{"compound": "ordered Na₀.₇₅Li₀.₂₅NO₃", "space_group": "R32, No. 155", "method": "HSE06", "computed band gap [eV]": 5.02}
{"compound": "BaSnGe", "space_group": "P63/mmc", "method": "r²SCAN", "states at the Fermi level per eV per atom of its element (Ba 5d)": 0.11, "states at the Fermi level per eV per atom of its element (Sn 5s)": 0.017, "states at the Fermi level per eV per atom of its element (Sn 5p)": 0.056, "states at the Fermi level per eV per atom of its element (Ge 4s)": 0.020, "states at the Fermi level per eV per atom of its element (Ge 4p)": 0.066}